First-principles data

| Formula | Symmetry | System | Method | Result |
|---|---|---|---|---|
| ZrSe₃ | P2₁/m | - | DFT (LDA) | electronic DOS in a window of about ±0.4 eV centered on the Fermi energy 0.098 states/eV per atom |
| WTiIr₂O₈ | Immm | neutral oxygen vacancy (next to 2 Ir and 1 Ti), simulation box of 24 atoms | DFT-r2SCAN | electronic DOS in a window of about ±0.4 eV centered on the Fermi energy 0.307 states/eV per atom |
| MoVS₄ | P6̄m2 | - | PBE+D3(BJ) | electronic DOS in a window of about ±0.4 eV centered on the Fermi energy 0.292 states/eV per atom; spin polarization P close to the Fermi level -19.14 %; maximum site-projected spin moment 0.696 μ_B |
| hcp Ir | - | substitutional manganese, doped with 2.78% manganese | DFT-PBE | electronic DOS in a window of about ±0.4 eV centered on the Fermi energy 1.192 states/eV per atom; spin polarization P close to the Fermi level 3.66 %; total magnetic moment per cell 2.241 μ_B; maximum site-projected spin moment 2.876 μ_B |
| TaWS4 | P-6m2 | - | rev-vdW-DF2 | electronic DOS in a window of about ±0.4 eV centered on the Fermi energy 0.350 states/eV per atom |
| AuAg₂ | Cm | - | DFT (LDA) | electronic DOS in a window of about ±0.4 eV centered on the Fermi energy 0.252 states/eV per atom |
| P | Cmce | S substituting for P, 1 in 24 | DFT (LDA) | electronic DOS in a window of about ±0.4 eV centered on the Fermi energy 0.174 states/eV per atom |
| fcc Ti | - | neutral monovacancy, simulation box of 27 atoms | BLYP | electronic DOS in a window of about ±0.4 eV centered on the Fermi energy 1.664 states/eV per atom |
| LaRu₂Al₂B | P4/mmm | - | DFT-PBEsol | electronic DOS in a window of about ±0.4 eV centered on the Fermi energy 0.407 states/eV per atom |
| Ag₅CuSn₂ | Pm | gold atom occupying a silver lattice site (site 3 of 5), doped with 5% gold | DFT-PBE | electronic DOS in a window of about ±0.4 eV centered on the Fermi energy 0.264 states/eV per atom |
| LaIrSi₃ | I4mm | palladium atom occupying an iridium lattice site, 1/5 substitution | DFT-r2SCAN | electronic DOS in a window of about ±0.4 eV centered on the Fermi energy 0.305 states/eV per atom |
| KNa | Pm-3m | - | WC | electronic DOS in a window of about ±0.4 eV centered on the Fermi energy 0.590 states/eV per atom |